Calculated properties

When a film, in (100) orientation, of PdNi₄ (approx. thickness: 7 Å, orientation: {211} (parent cubic basis), substitution: Fe for outermost Ni) is calculated with N12, the workfunction is 4.08 eV.

We ran r²SCAN+rVV10 on the (0001) surface of MoPt3Pd3 (P63/m) (9.0 Å film) and found that its workfunction is 5.29 eV.

We ran PBEsol on the (100) surface of ZrAl2Si (I4/mmm) (3.8 Å film) and found that its workfunction is 4.38 eV.

We ran vdW-DF2 on the (10-10) surface of ZrV2 (P63/mmc) (8.9 Å film) and found that its workfunction is 3.17 eV.

We ran r²SCAN on a film, in (101) orientation, of Ti₃Mo₂Zn (approx. thickness: 9 Å, orientation: {310} (parent cubic basis), substitution: Nb for outermost Ti) and found that its workfunction is 3.58 eV.

We ran HSEsol on the (11-20) surface of VPdS2 (P-6m2) (9.2 Å film) and found that its workfunction is 4.79 eV.

When the (101) face of Au₂Sn (I4/mmm, #139) (d_slab = 6.8 Å) is calculated with LDA, the workfunction is 4.60 eV.

When the (001) surface of YbNiGa (Pnma) (11.0 Å film) is calculated with PBEsol, the workfunction is 2.87 eV.